Computed values

- Al2CTe (space group R3m): PBE Hill-averaged shear modulus GH 38.51 GPa, isotropic Young's modulus in the Voigt–Reuss–Hill (VRH) scheme 95.04 GPa, C11 153.7 GPa, C12 31.46 GPa, C13 21.64 GPa, C33 95.20 GPa
- Ni6CuIn3Au2 (space group Pmm2): PET-OMat-S (machine-learned potential) Hill-averaged shear modulus GH 39.81 GPa, isotropic Young's modulus in the Voigt–Reuss–Hill (VRH) scheme 107.3 GPa, maximum zone-centre phonon frequency ω_max of the modelled cell 259.1 cm⁻¹, Hill-averaged Poisson ratio 0.348, vL (polycrystal) 4.192 km s⁻¹, S-wave velocity of the polycrystalline material 2.023 km s⁻¹